Computed values

HSE12 gives a (110)-oriented film of IrW (~8 Å thick ({100} of the parent cubic lattice), outermost Ir replaced by Ni) a computed band gap of 0.00 eV.
PET-OMAD-S+D3(BJ) (machine-learned potential) predicts that an atomically thin sheet of HfS4Sn [Pmc2_1] (1-layer slab) has a ΔE_f of -0.98 eV/atom.
DFT (r2SCAN) predicts that Co substituting for Ni in Li2NiO6I [R3] (1 in 4) has a substitutional energy of -1.11 eV.
DFT-PBEsol gives a neutral vacant Al site (site 1 of 3) in Al3W [Pmm2] (32-atom cell, Al-rich growth conditions) an E_form of 1.23 eV.